Calculated properties

pristine Ru(0001), reaction Ru(acac)2(CO)2 → Ru(acac)(CO)2* + acac* (Ru(acac)2(CO)2 = bis(acetylacetonato)dicarbonylruthenium) at a full inhibitor layer of (dimethylamino)trimethylsilane (bound by SiMe3(NMe2) → SiC5H14N* + ½ H2; 1.9 per nm²), 1.57 nm² cell
functional: r2SCAN+rVV10
remark: not checked against measurements; the inhibitors move aside, over an unknown barrier
reaction energy before product desorption, relative to the separated reactants: -0.77 eV